Simulation summary

C15 CaIr2 (Fd-3m, cubic); PET-OMAD-S (machine-learned potential); volume: 17 Å³/atom